Simulation summary

Al2 Co2 Ir1 Mn2 Pd1 (P-4m2) | optPBE-vdW | density of states within about 0.4 eV of the Fermi level: 0.421 states/eV per atom | spin polarisation near the Fermi level: 50.52 % | largest spin moment on one atom: 3.191 μB
Pt3Mg7 (Im-3m) | r2SCAN | volume: 19.6 Å³ per atom
As3 Rh4 Sb1 Zr4 (P-43m), ε = -2.25% along [001], all other strain components zero | PBEsol | hole mass (harmonic mean over directions): 0.383 m_e | energy relative to the unstrained cell: 7.493 meV/atom | uniaxial stress, positive in tension: -5.643 GPa
Ni1 Re1 Sn1 (P-43m), under an applied pressure of 5 GPa | r2SCAN (remark: doubtful) | density of states within about 0.4 eV of the Fermi level: 0.802 states/eV per atom | spin polarisation near the Fermi level: 12.43 % | largest spin moment on one atom: 0.797 μB
CrB-type NiB | MN15-L | calculated band gap: 0.00 eV; vs experimental value: band gap = 0 eV (metallic, no gap)
Co2 Pd1 Si4 Ti1 (Pm) | PBEsol | formation energy: -0.52 eV per atom
Co1 Mn1 Ni2 (Pmmm), (001)-plane biaxial strain: +0.75% | PBEsol | density of states within about 0.4 eV of the Fermi level: 1.277 states/eV per atom | largest spin moment on one atom: 2.885 μB | energy relative to the unstrained cell: 1.551 meV/atom | mean in-plane stress, positive in tension: 3.160 GPa
Ba1 Br1 S1 (C2/m) | WC | formation energy: -1.78 eV per atom